DFT results

Within CCSD(T)//PBE0-D3(BJ), the gas-phase reaction NH3 → NH2 + H (remark: not checked against measurements) is found to have a ΔrH(298 K) of 445.8 kJ mol⁻¹.
Within ωB97M-V//ωB97X-D3(BJ), the gas-phase silylation Rh(CH2CHCH2)(CO)2 + Si2H6 → Rh(SiH3)(CO)2 + SiH3CH2CHCH2 (remark: not checked against measurements) is found to have a ΔrH(298 K) of 52.2 kJ mol⁻¹, a reaction free energy ΔG at 100 °C and 1 bar of 37.4 kJ mol⁻¹, a reaction free energy ΔG at 200 °C and 1 bar of 34.0 kJ mol⁻¹, a reaction free energy ΔG at 300 °C and 1 bar of 30.8 kJ mol⁻¹ and a reaction free energy ΔG at 400 °C and 1 bar of 27.6 kJ mol⁻¹.
the gas-phase protolysis Ti(N(CH3)2)3Cp + HCl → Ti(N(CH3)2)2CpCl + HN(CH3)2 was studied in r2SCAN-D4//ωB97X-D3(BJ) (remark: the same calculation in ωB97M-V missed its lab check on transition metals' reaction enthalpies), where its ΔrH(298 K) equals -106.5 kJ mol⁻¹.
Within r2SCAN-D4//PBE0-D3(BJ), the gas-phase reaction Al(iPr-amd)(C2H5)2 → AlH(iPr-amd)(C2H5) + C2H4 (iPr-amd: N,N'-diisopropylacetamidinate) (remark: the same calculation in ωB97M-V missed its lab check) is found to have a ΔrH(298 K) of 127.5 kJ mol⁻¹.
Within ωB97M-V//PBE0-D3(BJ), the gas-phase reaction In(dmap) + H2O → In(OH) + Hdmap (dmap: 1-dimethylamino-2-propoxo) (remark: not checked against measurements) is found to have a ΔH_rxn at 298 K of 34.1 kJ mol⁻¹, a ΔrG (298 K, 1 bar) of 27 kJ mol⁻¹, a ΔrG (500 K, 1 bar) of 22 kJ mol⁻¹ and a ΔrG (700 K, 1 bar) of 17 kJ mol⁻¹.
the bimolecular gas-phase exchange ZrCl₄ + AlH₃ → ZrHCl₃ + AlH₂Cl was studied in ωB97M-V//ωB97X-D3(BJ) (remark: not checked against measurements), where its ΔrH(298 K) equals 31.6 kJ mol⁻¹, its reaction free energy ΔG at 100 °C and 1 bar equals 21.1 kJ mol⁻¹, its reaction free energy ΔG at 200 °C and 1 bar equals 18.0 kJ mol⁻¹, its reaction free energy ΔG at 300 °C and 1 bar equals 14.8 kJ mol⁻¹ and its reaction free energy ΔG at 400 °C and 1 bar equals 11.6 kJ mol⁻¹.
the gas-phase reaction Al(CH3)3 + SiCl(OSiH3)3 → Al(CH3)2Cl + Si(CH3)(OSiH3)3 (second reactant: a molecular model of a chloride; surface modeled: silica) was studied in PW6B95-D3(BJ)//ωB97X-D3(BJ) (remark: not checked against measurements), where its ΔrH(298 K) equals -85.0 kJ mol⁻¹.
Within PBE0-D3(BJ)//ωB97X-D3(BJ), the gas-phase abstraction Ru(dmbd)(CO)3 + NH2 → Ru(CH3C(CH2)C(CH2)CH2)(CO)3 + NH3 (dmbd: 2,3-dimethylbutadiene) (remark: the same calculation in ωB97M-V missed its lab check on transition metals' reaction enthalpies) is found to have a ΔrH(298 K) of -59.2 kJ mol⁻¹.
Within ωB97M(2)//PBE0-D3(BJ), the gas-phase reaction GeH3(OEt) → GeH3(OH) + C2H4 (remark: not checked against measurements) is found to have a ΔH_rxn at 298 K of 60.3 kJ mol⁻¹.
Within r2SCAN-D4//ωB97X-D3(BJ), the gas-phase abstraction Cu(acac)2 + H → Cu(CH3C(O)CHC(CH2)O)(acac) + H2 (acac: acetylacetonate) (remark: the same calculation in ωB97M-V missed its lab check on transition metals' reaction enthalpies) is found to have a ΔrH(298 K) of -56.4 kJ mol⁻¹.
the gas-phase ligand exchange Nb((CH3)3CN)(N(CH3)2)3 + SiH2Cl2 → Nb((CH3)3CN)(N(CH3)2)2Cl + SiH2ClN(CH3)2 was studied in r2SCAN-D4//ωB97X-D3(BJ) (remark: not checked against measurements), where its ΔrH(298 K) equals -78.9 kJ mol⁻¹.
the gas-phase reaction BH2OCH(CH2N(CH3)2)(CH3) → BH2OCHCH2N(CH3)2 + CH3 was studied in optB88-vdW//PBE0-D3(BJ) (remark: not checked against measurements), where its ΔrH(298 K) equals 326.3 kJ mol⁻¹.
Within r2SCAN-D4//ωB97X-D3(BJ), the oxidative addition RhCl(CO)(g) + CH₃CH₂I(g) → Rh(C₂H₅)ClI(CO)(g) (remark: the same calculation in ωB97M-V missed its lab check on transition metals' reaction enthalpies) is found to have a ΔrH(298 K) of -200.7 kJ mol⁻¹.
Within r2SCAN-D4//PBE0-D3(BJ), the gas-phase reaction AsH2(nPr) → AsH3 + propene (remark: not checked against measurements) is found to have a ΔH_rxn at 298 K of 88.4 kJ mol⁻¹.
Within r2SCAN-D4//ωB97X-D3(BJ), the protonolysis channel of the gas-phase ScCl₃ + (CH₃)₃CNH₂ reaction leading to Sc((CH₃)₃CNH)Cl₂ + HCl (remark: the same calculation in ωB97M-V missed its lab check on transition metals' reaction enthalpies) is found to have a ΔrH(298 K) of 87.0 kJ mol⁻¹.
the gas-phase reaction Rh(EtCp)(cod) → Rh(cyclo[C(CH2)CHCHCHCH])(cod) + CH3 (cod: 1,5-cyclooctadiene) was studied in r2SCAN+rVV10//PBE0-D3(BJ) (remark: not checked against measurements), where its ΔrH(298 K) equals 292.5 kJ mol⁻¹.
the protonolysis channel of the gas-phase WCl₆ + HN(CH₃)₂ reaction leading to W(N(CH₃)₂)Cl₅ + HCl was studied in PW6B95-D3(BJ)//ωB97X-D3(BJ) (remark: the same calculation in ωB97M-V missed its lab check on transition metals' reaction enthalpies), where its ΔrH(298 K) equals -35.6 kJ mol⁻¹.
the gas-phase ligand exchange MoO2Br2 + AlH3 → MoH(O)2Br + AlH2Br was studied in CCSD(T)//ωB97X-D3(BJ) (remark: not checked against measurements), where its ΔrH(298 K) equals -25.8 kJ mol⁻¹.
Within CCSD(T)//ωB97X-D3(BJ), the gas-phase reaction HfCpCl3 + SiF(OSiH3)3 → HfCpCl2F + SiCl(OSiH3)3 (second reactant: a molecular model of a fluoride; surface modeled: silica) (remark: not checked against measurements) is found to have a ΔrH(298 K) of 40.3 kJ mol⁻¹.
the formation of Ti(N(CH₃)₂)F₃ and Al(N(CH₃)₂)2F from TiF₄ and Al(N(CH₃)₂)3 via gas-phase ligand exchange was studied in PBE0-D3(BJ)//ωB97X-D3(BJ) (remark: not checked against measurements), where its ΔrH(298 K) equals -34.1 kJ mol⁻¹.
the gas-phase reaction TiI4 → TiI3 + I was studied in PBE0-D3(BJ) (remark: not checked against measurements), where its ΔrH(298 K) equals 229.2 kJ mol⁻¹ and its ΔS_reaction (T = 298 K, P = 1 bar) equals 152 J/(mol K).
Within CCSD(T)//PBE0-D3(BJ), the gas-phase reaction Si(nPr)(NMe2)3 → SiH(NMe2)3 + propene (remark: not checked against measurements) is found to have a ΔH_rxn at 298 K of 114.6 kJ mol⁻¹.
the gas-phase reaction SiH3OH → SiH2OH + H was studied in rev-vdW-DF2//PBE0-D3(BJ) (remark: not checked against measurements), where its ΔrH(298 K) equals 374.5 kJ mol⁻¹.
the gas-phase reaction SiCl(CH₃)₃ + SiH₃N(CH₃)₂ → Si(CH₃)₃(N(CH₃)₂) + SiH₃Cl was studied in PBE0-D3(BJ)//ωB97X-D3(BJ) (remark: not checked against measurements), where its ΔrH(298 K) equals 17.0 kJ mol⁻¹.